| compound | system | functional | remark | result |
|---|---|---|---|---|
| Si dangling bond (backed by three C) with added S near the interface of nitrided SiO2 on the polar faces of 4H-SiC | Si-face 4H-SiC(0001)/nitrided SiO2 interface 1, 0.7 Å on the 4H-SiC side | r2SCAN meta-GGA | one site in one model; the site was built around H, so may be tight; a lower structure may be missing; the passivant also bonds to other atoms; not checked against measurements | dissociation energy for release of a free S atom, defect charge q = +1 in both initial and final states 2.44 eV; binding energy with respect to free atomic sulfur (positive when bound) for EF at the valence band edge of 4H-SiC 2.44 eV |
| oxygen vacancy with incorporated sulfur near the interface between amorphous HfO2 and the amorphous In2O3 beneath it | distance from interface 1 into the amorphous In2O3: 2.4 Å | HSE06 hybrid DFT | one site in one model; a lower structure may be missing; includes a wider rearrangement of the stack; not checked against measurements | dissociation energy for release of a free S atom, defect charge q = +2 in both initial and final states 1.63 eV |
| oxygen vacancy with incorporated sulfur near the interface between amorphous HfO2 and the amorphous InGa3Zn2O8 beneath it | distance from interface 1 into the amorphous InGa3Zn2O8: 0.7 Å | HISS | one site in one model; a nearby site is lower; a lower state of another sort isn't counted; a lower structure may be missing; includes a wider rearrangement of the stack; an unsure charge correction; not checked against measurements | binding energy of S relative to a free S atom (positive if bound), Fermi level at the VBM of amorphous InGa3Zn2O8 15.31 eV; binding energy with respect to atomic S (positive = exothermic binding) at EF = EV + Eg/2 of amorphous InGa3Zn2O8 7.69 eV |